{"compound": "PH adsorbed on Mo/Si-terminated tetragonal MoSi2(110)", "method": "rev-vdW-DF2", "remark": "this method missed its lab check", "formation energy relative to PH₃(g) and H₂(g) [eV]": -1.24}
{"compound": "interstitial H in amorphous In-Al-Zn oxide (In:Al:Zn = 3:1:2)", "system": "mean over sites, Fermi level at the conduction band minimum, against ½H2", "method": "HISS", "remark": "a learned potential made the glass; not checked against measurements", "defect formation energy E^f[X^q] for q = +1 [eV]": -0.39, "DFE in charge state -1 (hydride only in charge state -1) [eV]": 0.73}
{"compound": "(2×1) reconstruction of clean Ge(001)", "system": "band of the bend of SiH bonded to two Cl and Ge (the lower in wavenumber of 2 such; one mode per cell) at the reacting site after the step SiH2Cl2(g) → SiHCl2* + H* (at the two atoms of one dimer (bare Ge and bare Ge)), computational cell 2.6 nm² in area", "method": "DFT (PBEsol)", "remark": "not checked against measurements; the product may have lower forms; rough, from few k-points", "in-plane infrared intensity I_x + I_y per cell [km/mol]": 120}
{"compound": "cubic yttrium sesquioxide", "system": "vanadium on the Y site, +2 charge state, on the yttrium site with 6 oxygen neighbors between 2.25 and 2.33 Å", "method": "r2SCAN meta-GGA", "remark": "such values missed their lab check", "oxygen 1s initial-state chemical shift in binding energy, referenced to the perfect lattice and averaged over the 2 atoms in the lower-valued of 2 distinct sets lying 1.8 Å from the centre of the defect [eV]": 1.93, "initial-state O 1s core-level binding energy shift relative to the pristine crystal, averaged over 2 atoms at 1.8 Å from the defect center (higher value of 2 inequivalent site types at that distance) [eV]": 2.17, "initial-state O 1s core-level binding-energy shift relative to the perfect crystal, averaged over 2 atoms 2.6 Å from the defect center [eV]": 0.27}
{"compound": "shorted Hf₀.₅Zr₀.₅O₂ FeCAP (Pca21 phase, (001) orientation) with RuAl(110) on both sides", "system": "film thickness 10 cation planes, chemically ordered alloy, CsCl-structured RuAl strained in-plane to match the film, atomically sharp interfaces, single-domain state, P measured from cubic fluorite", "method": "PBEsol on r2SCAN+rVV10 geometries", "remark": "the same calculation in HSE06 missed its lab check", "electron Schottky barrier height with polarization pointing away from the interface [eV]": 1.38, "φ_Bn at the interface where P points from the film into the electrode [eV]": 1.42, "p-type SBH (polarization away from the interface) [eV]": 2.65, "hole barrier height for polarization directed toward the interface [eV]": 2.61}
{"compound": "bare rutile SnO2(110)", "system": "ordered monolayer of the thiol C12H23F3S (R-SH → RS* + H*, R = 12,12,12-trifluorododecyl, H* on a surface anion), 2.33 molecules per nm², 1 per cell", "method": "r2SCAN+rVV10 on rev-vdW-DF2 geometries", "remark": "not checked against measurements; sensitive to the slab's thickness", "SAM formation energy per molecule vs the unfunctionalized surface and gas-phase precursor (negative if exothermic) [eV]": -3.19}
{"compound": "the aqueous equilibrium [Rh(H2O)6]³⁺ + NO3⁻ ⇌ [Rh(NO3)(H2O)5]²⁺ + H2O", "system": "ligand, in any protonation state: nitrate", "method": "LC-ωPBE-D3(BJ)/SMD//B3LYP-D4 with no outer waters", "remark": "the same calculation in ωB97M-V/SMD missed its lab check; the method's mean absolute error on like measurements is 10.4 log units", "log K for binding at 25 °C": 5.8}
{"compound": "TiN(111) with a complete NH monolayer at the would-be N positions", "system": "surface N atom (bonded to H, and to C of the adsorbate; accepting 2 H bonds from N; 2.0 Å above the adsorbate-free surface's top heavy atom) beside reacted CO2 (turned into CHNO2 (with NH from the slab, on Ti)), at a coverage of 1.08/nm²", "method": "PBEsol ΔSCF on r2SCAN+rVV10 geometries", "remark": "its lab check passed, but had no case like this; an idealized termination; other products may be lower; the hole is probably overscreened in this small cell", "N 1s core-level binding energy (CLBE, Fermi-level reference, aligned to one measured peak) [eV]": 397.68, "N 1s binding energy shift relative to the substrate peak [eV]": 0.24}
{"compound": "Hf(HN(CH3)2)(N(CH3)2)(NH2) adsorbed on Hf/N-terminated HfN(100)", "method": "RPBE//rev-vdW-DF2", "remark": "the same calculation in rev-vdW-DF2 missed its lab check", "E_form using solid Hf and CH₄, NH₃ and H₂ gases as references [eV]": 2.95}
{"compound": "GaSb (gallium(III) antimonide)", "system": "Cu on the Ga site, q = -2, n_def = 1 × 10²⁰ cm⁻³, no scattering by free carriers", "method": "r2SCAN + T-matrix and Boltzmann transport", "remark": "this method missed its lab check on dopants that give free carriers; the defect's scattering is probably a little low", "average phonon-defect scattering rate at 0.5 THz [ns⁻¹]": 0.027, "average phonon-defect scattering rate at 1 THz [ns⁻¹]": 0.65, "average phonon-defect scattering rate at 1.5 THz [ns⁻¹]": 5.5, "average phonon-defect scattering rate at 2 THz [ns⁻¹]": 12, "average phonon-defect scattering rate at 3 THz [ns⁻¹]": 0.80}
{"compound": "InGaAs₂ (indium gallium arsenide)", "system": "As PKA, zinc blende, CuAu-type order, NN shell 2 Ga + 2 In, N = 144 atoms, 0 K, recoil at ~3° to [111] and 70° to the nearest bond, impact parameter 2.2 Å w.r.t. the As atom 3.3 Å ahead, one trajectory, E_recoil = 9.95 eV", "method": "r2SCAN meta-GGA", "remark": "not checked against measurements", "stored energy E_stored of the displacement damage after structural relaxation [eV]": 5.49}
{"compound": "(CH₃)₂NNH₂* → CH₃N(CH₂)NH₂* + H* on Ir(111) precovered with 2.9 CH₂CHCH₂/nm²", "system": "slab area 1.03 × 10⁻¹⁴ cm² per cell", "method": "harmonic transition-state theory on rev-vdW-DF2", "remark": "this method missed its lab check on clean surfaces' barriers; the layer rearranges into a higher form than its reference, and a lower one may exist; any barrier to entering the layer is left out; may be too fast, as any rise to the separated fragments isn't counted", "log10(s_r) at 300 °C, with s_r the reactive sticking coefficient without blocking by the layer": -0.3}